Compound & Method & Remark & Electron Schottky barrier [eV] & Hole Schottky barrier [eV] \\
\hline
PtTe contact to 1L-ZrS$_{3}$ & r²SCAN+rVV10 with HSE06 band edges & this method failed a lab check: a barrier's change between two contacts, against spectra & 0.264 & 1.76 \\
hexagonal Mg(0001) contact to hexagonal PbI$_{2}$(0001) [4H polytype] & r²SCAN+rVV10 with HSE06 band edges & this method failed a lab check: a barrier's change between two metals on one substrate & -0.433 & 2.63 \\